First-principles data

1. amorphous mixed oxide of indium, gallium and zinc in the atomic proportions 10:1:1, In atom (bonded to 5 O; 3.51 Å from the defect) at an O vacancy holding one H (charge -1; as H on metal; the missing O was bonded to 3 In and 1 Ga; nearest metals In at 1.8 Å, Ga at 1.9 Å, In at 2.4 Å, In at 2.8 Å and In at 3.4 Å): LAK on r²SCAN geometries (remark: such values missed their lab check, which had only other elements; a learned potential made the glass; it may ionize in a larger cell; metals trap two of the electrons, and in HSE06 such forms are almost never as stable as charge +1) QCC C_Q for In-115 -143 MHz
2. the gas-phase abstraction Si(OCH3)4 + CH3 → Si(OCH2)(OCH3)3 + CH4: PW6B95-D3(BJ)//ωB97X-D3(BJ) ΔH of reaction at 298 K -38.9 kJ mol⁻¹
3. isolated HfO2(010) slab of 6 cation layers cleaved from the bulk polar orthorhombic Pmn21 phase, indices for (a, b, c) = (3.4, 5.1, 3.8) Å, 1 H2O(ads) per 26 Å² on each side: one-shot HSE06 on r²SCAN+rVV10 orbitals and geometries (remark: not checked against measurements; sensitive to the arrangement of H; the k-mesh can miss a band edge) E_vac − E_VBM averaged over both surfaces 7.54 eV, electron affinity E_vac − E_C (avg. of both sides) 1.50 eV, calculated band gap (counting any surface states) 6.0 eV
4. isolated slab of 5 cation layers cleaved from bulk Fm-3m fluorite CeO2 parallel to (111), with 3 adsorbed NH3 per face in a 51 Å² surface unit cell: r²SCAN+rVV10 (remark: not checked against measurements) average cation Bader charge in cation layer 1 from the surface (averaged over both surfaces) 2.37 e, average cation Bader charge in cation layer 2 from the surface (averaged over both surfaces) 2.39 e, average cation Bader charge in cation layer 3 from the surface (averaged over both surfaces) 2.39 e
5. p(2×2) asymmetric-dimer phase of clean Si0.5Ge0.5(100), N atom (in C9H17HfN2; bonded to 2 C and Hf; one of 2 alike) of reacted HfCp(NMe2)3 (split into C9H17HfN2 (on Ge) and C2H6N (on Si)), θ = 0.82 nm⁻²: r²SCAN on r²SCAN+rVV10 geometries (remark: one random arrangement of the alloy; other products may be lower) Bader effective charge of nitrogen in the ground state -1.28 e, final-state Bader charge of N, including the core-hole charge -1.21 e, Bader electrons gained by the adsorbate upon core-hole creation (overestimates the charge transfer) 0.25, full span of initial-state N 1s XPS shifts within the set of like atoms (highest − lowest) 0.19 eV
6. gas-phase Al(N(CH3)2)3 + Cl -> Al(CH3NCH2)(N(CH3)2)2 + HCl: ωB97M-V//ωB97X-D3(BJ) ΔH of reaction at 298 K -54.4 kJ mol⁻¹, Gibbs free energy change for the reaction at 100 °C and 1 bar -71.0 kJ mol⁻¹, Gibbs free energy change for the reaction at 200 °C and 1 bar -75.8 kJ mol⁻¹, Gibbs free energy change for the reaction at 300 °C and 1 bar -80.7 kJ mol⁻¹, Gibbs free energy change for the reaction at 400 °C and 1 bar -85.7 kJ mol⁻¹
7. amorphous Ga-Zn mixed oxide with a molar Ga-to-Zn ratio of 1:1, O atom (bonded to 2 Ga and 1 Zn at 1.85 to 1.92 Å), quenched, defect-free, sample ID 4: r2SCAN meta-GGA (remark: such values missed their lab check; a learned potential made the glass) nuclear quadrupole coupling constant C_Q of ¹⁷O 5.93 MHz, quadrupolar asymmetry 0.03
8. amorphous Ga-Zn mixed oxide with a molar Ga-to-Zn ratio of 1:5, H atom (neighbours Zn at 1.67 Å (which has 2 O), Ga at 1.79 Å (4 O); nearest O at 2.55 and 2.56 Å) at an O vacancy with one H 2.5 Å away (charge -1; as H on metal; the missing O was bonded to 1 Ga and 3 Zn; the metals nearest to the vacant site are Ga at 1.6 Å, Zn at 1.6 Å, Zn at 1.7 Å, Zn at 2.5 Å and Ga at 3.2 Å): LAK on r²SCAN geometries (remark: such values missed their lab check, which had only other elements; a learned potential made the glass; metals trap two of the electrons, and in HSE06 such forms are almost never as stable as charge +1) ²H quadrupolar coupling constant (C_Q) 0.071 MHz, quadrupolar asymmetry 0.24
9. reaction TaH2Cp2* → TaHCp2* + H* on N-terminated ε-TaN(10-11): RPBE//rev-vdW-DF2 (remark: an adsorbate's ring lies on the surface, and has nearly left its metal) barrier height from the adsorbed reactant to the transition state 0.24 eV
10. Mo2C (dimolybdenum carbide) (Pbcn), V_C–N complex, N coordinated by 6 Mo, vacancy formation energy included, N referenced to N2 gas and removed C to elemental C: r2SCAN meta-GGA (remark: not checked against measurements) E_sol (no ZPE) -0.40 eV, ZPE-corrected solution energy -0.39 eV
11. amorphous Na2Si2O5, one triplet O2 molecule, at one cell's bottleneck, in a ring of 3 Na, 3 Si and 6 O atoms, centred 1.8 Å from the nearest atom of the undisturbed glass, closest contact O to Na 2.35 Å: r²SCAN+rVV10 (remark: a learned potential made the glass; bonds of the glass change; the search can miss sites where the gas takes an electron or reacts; one of the path's saddles is unconfirmed, so the barrier may be too low) length of the jump through the saddle point 5.0 Å, max net atomic shift over the hop (glass atoms only) 0.3 Å, energy barrier for that single jump from its higher-energy side at coarser settings 0.64 eV, ΔE‡ for that one hop from the deeper to the shallower site (coarser settings) 0.85 eV
12. interstitial O near the interface of SiO2 on 4H-SiC(11-20), 3.5 Å into the amorphous SiO2 from interface 1, bonded to 1 O + 1 Si at charge +1, bonded to 2 Si at charge -2: HSE06 hybrid DFT (remark: one site in one model; a metastable level; the defect moves or rebonds away from this site; not converged with the cell's size; this method missed its lab check) E_t − E_v (0/-1), 4H-SiC 1.66 eV, ε(0/-1) relative to the conduction band minimum of 4H-SiC, measured downward 1.47 eV, (0/-1) charge transition level above the a-SiO2 VBM 3.99 eV, E_CBM(a-SiO2) − ε(0/-1) 3.48 eV